Calculations on K2NiF4-type calcium orthosilicate (-1% biaxial strain in the (100) plane) with r²SCAN+D4 yield an energy relative to the unstrained structure of 2.357 meV atom⁻¹ and a mean biaxial stress (tension positive) of -3.660 GPa.
Calculations on Sr2GeO4 (I4/mmm) (+2% biaxial strain in the (001) plane) with r²SCAN+D3(BJ)-ATM yield a minimum optical phonon frequency ω_min at the Γ point (imaginary modes negative) of 125.4 1/cm, an average electronic part of the relative permittivity of 3.751, a mean long-wavelength refractive index of 1.937 and a double refraction (n_e − n_o) of -0.011.